DFT results

Within r2SCAN+rVV10, the (100) facet of Ca$_{2}$LaGeN (#123) is found to have a surface energy of 1.1 J/m2.
The (21-34) facet of NaSbTe$_{2}$ (#166) was studied in r2SCAN+rVV10, where its surface energy equals 0.4 J/m2.
Within r2SCAN+rVV10, the (001) surface of TbIBr2 (C2/m) (remark: 4f levels left out) is found to have a semilocal electron affinity of 3.65 eV and a semilocal ionisation energy of 7.15 eV.
Within QSGW, Ca$_{3}$BN$_{3}$ (#123) is found to have a computed band gap of 2.5 eV.
Within a hydrogen-like model (on r2SCAN's band mass), the point defect $\mathrm{F_{O}}$ in pyrochlore cadmium pyrotantalate (remark: a hydrogen-like estimate) is found to have a defect's deepest level by HSE06, from the nearer band edge of 0.00 eV and a dopant donor level below the conduction-band bottom, by HSE06 of 0.00 eV.
Within DD-r2SCANH with spin-orbit coupling, MgHfN$_{2}$ (#141) is found to have an excess of the least direct gap over the band gap by DD-r2SCANH of 0.00 eV.
Within r2SCAN+rVV10, Ge$_{4}$TeSe$_{3}$ (#156) is found to have a volume of 25 Å³/atom.
Within DFT (r2SCAN), the (31-1) surface of PdZr15O32 (P1) is found to have a surface energy of 1.2 J/m2.
Within r2SCAN+rVV10, Zr$_{6}$C$_{2}$N (#136) is found to have a shear modulus of 95 GPa and a Young's modulus of 240 GPa.
Within hybrid DFT (HSE06), KCu2NbSe4 (Ama2) is found to have a computed least direct gap of 2.29 eV.
The (10-10) facet of Mg$_{3}$Au (#165) was studied in the study of adsorption in HSE06+D4 (starting from r2SCAN's structures), where its adsorption energy of H by HSE06+D4 equals -0.40 eV, its adsorption energy of CO by HSE06+D4 equals -0.37 eV and its adsorption energy of H less that of CO by HSE06+D4 equals -0.02 eV.
The (110) surface of LaCoNi4 (Cmmm) was studied in DFT (r2SCAN), where its adsorption energy of C by r2SCAN equals 1.518 eV, its adsorption energy of CH3 by r2SCAN equals -0.24 eV and its adsorption energy of C less that of CH3 by r2SCAN equals 1.76 eV.
Ag8In2Ga (C2/m) was studied in DFT (r2SCAN), where its density equals 9.72 g/cm³, its energy above competing phases equals 28 meV/atom, its cohesive energy equals 2.79 eV/atom and its states at Fermi level equals 0.28 per eV per atom.
Measurements on Hf2Al3 (Fdd2) find a density of 8.036 g/cm³ (X-ray). Within DFT (r2SCAN), Hf2Al3 (Fdd2) is found to have a density of 8.12 g/cm³, an energy above competing phases of 20 meV/atom, a cohesive energy of 5.22 eV/atom and a states at Fermi level of 0.45 per eV per atom.
Within r2SCAN+U, Sc$_{3}$VO$_{6}$ (#206) is found to have a largest atomic moment of 1.58 μB, a magnetisation of 0.00 T and a lead of parallel spins over the best other order of -1 meV per magnetic atom.
Within r2SCAN+rVV10, a neutral Te vacancy in MgBeTe2 (I-42d) is found to have a change of the net moment by a vacancy of 0.00 μB.
Within an optimally tuned hybrid (PBE-based, with a spin-orbit correction), Ba$_{2}$SrMoO$_{6}$ (#14) is found to have a computed excess of the least direct gap over the band gap, by the optimally tuned hybrid of 0.08 eV.
Zn$_{2}$SiS$_{4}$ (#121) was studied in DFT (r2SCAN), where its shear modulus equals 29 GPa and its Young's modulus equals 73 GPa.
Within DFT (r2SCAN), Co$_{2}$VSe$_{3}$ (#11) is found to have a formation energy of -0.5 eV/atom.
Ti$_{2}$PtAl (#139) was studied in DFT (r2SCAN), where its shear modulus equals 60 GPa and its Young's modulus equals 159 GPa.
Sc$_{2}$Ni$_{2}$In (#127) (species: O2) was studied in DFT (r2SCAN), where its energy given off on taking up O2 equals 11.75 eV per molecule and its mass that the first step takes up as O2 equals 3.7 %.
Within r2SCAN+rVV10, Tl$_{4}$TeCl$_{2}$ (#122) is found to have a volume of 32 Å³/atom.
Within DFT (r2SCAN), Ba$_{3}$Pb$_{2}$O$_{7}$ (#139) is found to have a shear modulus of 56 GPa and a Young's modulus of 143 GPa.
Within hybrid DFT (HSE06), CuCrAs$_{2}$S$_{6}$ (#5) is found to have a computed band gap of 1.6 eV.
The (10-12) surface of SrAgSb (P63/mmc) was studied in DFT (r2SCAN), where its surface energy equals 0.7 J/m2.
Within r2SCAN+rVV10, RbWOBr$_{4}$ (#5) is found to have a barrier to sliding of 4.70 meV/Å² and a barrier to sliding, at the harder gap if there are two of 4.70 meV/Å².
Within r2SCAN+rVV10, against HSE06's band edges, the point defect $\mathrm{Co_{i}}$ in galena (lead(II) sulfide) is found to have a defect's deepest level, from the nearer band edge of 0.39 eV.
Within DD-RSH-CAM with spin-orbit coupling, ScMoO$_{4}$ (#2) is found to have a computed band gap of 2.3 eV.
Within r2SCAN+rVV10, NaGdBr$_{4}$ (#13) is found to have a volume of 32 Å³/atom.
The (12-32) facet of rubidium metaborate (RbBO$_{2}$) (#167) was studied in DFT (r2SCAN), where its surface energy equals 0.4 J/m2.
The (102) facet of LaPt$_{2}$Ge$_{2}$ (#14) was studied in DFT (r2SCAN), where its work function equals 3.1 eV.
Ag$_{16}$Cu$_{8}$IrP$_{7}$Se$_{32}$ (#1) was studied in DFT (r2SCAN), where its formation energy equals -0.2 eV/atom.